First-principles data

rock-salt magnesium oxide, Na_{Mg}–Na_{Mg} pair, charge 0, spin 1, about D2h symmetry, nucleus: Mg with 6 O at 2.07 to 2.20 Å, 4.5 Å from the atom with the most spin, mean of 4 alike
functional: DD-PBE0 on HSE06 geometries
remark: HSE06, which gave the structure, may spread the hole too far; the isotropic part lacks core polarization
isotropic part of the ²⁵Mg hyperfine tensor: 0.43 MHz
²⁵Mg axial hyperfine parameter b (A∥ = a + 2b): -0.10 MHz

cubic diamond (carbon), As_{C}–Mg_{C} pair, charge 0, spin 1/2, about C3v symmetry, nucleus: Mg with 9 C at 1.82 to 2.19 Å and 1 As at 2.19 Å, part of the defect, 2.19 Å from the atom with the most spin
functional: r²SCAN on HSE06 geometries
remark: the isotropic part lacks core polarization
isotropic part of the ²⁵Mg hyperfine tensor: -34.1 MHz
²⁵Mg axial hyperfine parameter b (A∥ = a + 2b): 0.04 MHz